Computed values

MACE-MPA-0 (machine-learned potential) run on ScZrRuCo (space group P4mm) finished: elastic stiffness constant C44 = 48.54 GPa, Hill-averaged Poisson ratio = 0.301, v_L (polycrystal) = 5.533 km/s, shear sound speed (polycrystalline) = 2.951 km/s, elastic Debye temperature θ_D = 385.3 K
MACE-MPA-0 (machine-learned potential) run on Cd₅ZnS₂Se₄ (space group P31m, trigonal) finished: elastic stiffness constant C44 = 13.24 GPa, Hill-averaged Poisson ratio = 0.347, v_L (polycrystal) = 3.626 km/s, shear sound speed (polycrystalline) = 1.757 km/s, elastic Debye temperature θ_D = 194.1 K